DFT results

| Crystal | Case | Method | Remark | Result |
|---|---|---|---|---|
| amorphous hydrogenated silicon carbonitride (a-SiCN:H) containing 39 at.% hydrogen (Si36N22C28H54 model) | reaction Si-CH3 + HF → Si-F + CH4 of one molecule with one Si-CH3 bond, attack on Si bonded to 2 N and 2 C, cleaving one typical 1.87 Å bond to C that carries 3 H and 1 Si, at 107°, 111° and 115° to that bond | r2SCAN+rVV10 | this method missed its lab check on reaction energies; the glass is a bond-switching model | Gibbs energy of reaction ΔrG (25 °C, by-product as a free gas, all partial pressures 1 bar) -1.71 eV; Gibbs energy of reaction ΔrG (400 °C, by-product as a free gas, all partial pressures 1 bar) -1.70 eV; Gibbs energy of reaction ΔrG (900 °C, by-product as a free gas, all partial pressures 1 bar) -1.65 eV |
| low-k organosilicate glass (SiCOH) with a 2:3 CH3:Si ratio (Si27C18O45H54 supercell) | reaction Si-O + HCl → Si-Cl + H-O of one molecule with one Si-O bond, one bond selected for low ETS, r = 1.65 Å, θ(Si–O–Si) = 127°, nearest neighbors of attacked Si: 3 O and 1 C, of leaving O: 2 Si | r2SCAN+rVV10 | this method missed its lab check on reaction energies; the glass is a bond-switching model | ΔG_rxn (25 °C, each gas at 1 bar) 0.53 eV; ΔG_rxn (400 °C, each gas at 1 bar) 1.07 eV; ΔG_rxn (900 °C, each gas at 1 bar) 1.76 eV |
| B- and P-doped silica glass with B:P:Si = 3:2:14 (simulated as Si28B6P4O75) | reaction P-O + H2 → P-H + H-O of one molecule with one P-O bond, at a representative 1.57 Å P–O bond, attacked P coordinated by 4 O, leaving O by 1 P and 1 Si, P–O–Si angle 128° | r2SCAN+rVV10 | this method missed its lab check on reaction energies; the glass is a bond-switching model | ΔG_rxn (25 °C, each gas at 1 bar) 1.06 eV; ΔG_rxn (400 °C, each gas at 1 bar) 1.53 eV; ΔG_rxn (900 °C, each gas at 1 bar) 2.15 eV |